According to RPBE, HoCr4Al8(100) (#139) (remark: on the Al side of (100), next to Al and Cr) has a dissociative chemisorption energy of H2 with fragments on neighbouring sites at the RPBE level of -1.00 eV.
At the RPBE level, SrMg4Pd2(100) (#136) (remark: on (100), next to Mg, Pd and Sr) shows a dissociative chemisorption energy of H2 with fragments on neighbouring sites at the RPBE level of -0.49 eV.
At the RPBE level, the (112) surface of BaCu2BiSb (P4/nmm) (remark: on (112), next to Ba, Cu and Sb) shows a dissociative chemisorption energy of H2 with fragments on neighbouring sites at the RPBE level of 0.40 eV.
At the RPBE level, CaRh6Si3As(10-11) (#187) (remark: on the CaRh side of (10−11), next to Rh) shows a dissociative chemisorption energy of H2 with fragments on neighbouring sites at the RPBE level of -1.18 eV.
At the RPBE level, the (10-11) surface of CeGa2 (P6/mmm) (remark: on (10−11), next to Ce and Ga) shows a dissociative chemisorption energy of H2 with fragments on neighbouring sites at the RPBE level of -0.29 eV.
At the RPBE level, HfPtZn2(010) (#63) (remark: on (010), next to Hf and Zn) shows a dissociative chemisorption energy of H2 with fragments on neighbouring sites at the RPBE level of 0.10 eV.
At the RPBE level, the (101) surface of L10 FePd (P4/mmm) (remark: on (101), next to Fe and Pd) shows a dissociative chemisorption energy of H2 with fragments on neighbouring sites at the RPBE level of -0.46 eV.
At the RPBE level, Zr3Ge(110) (#86) (remark: on (110), next to Zr) shows a dissociative chemisorption energy of H2 with fragments on neighbouring sites at the RPBE level of -1.14 eV.
According to RPBE, NdNi2Ge2(103) (#139) (remark: on (103), next to Nd and Ni) has a dissociative chemisorption energy of H2 with fragments on neighbouring sites at the RPBE level of 0.36 eV.
According to RPBE, Mo3Pd13(111) (#38) (remark: on the MoPd3 side of (111), next to Mo and Pd) has a dissociative chemisorption energy of H2 with fragments on neighbouring sites at the RPBE level of -0.97 eV.
At the RPBE level, the (001) surface of Ni2InGe (P21/m) (remark: on (001), next to In and Ni) shows a dissociative chemisorption energy of H2 with fragments on neighbouring sites at the RPBE level of 0.55 eV.
At the RPBE level, Ruddlesden-Popper Sr3Mo2O7(001) (#139) (remark: on (001), next to O and Sr) shows a dissociative chemisorption energy of H2 with fragments on neighbouring sites at the RPBE level of 0.07 eV.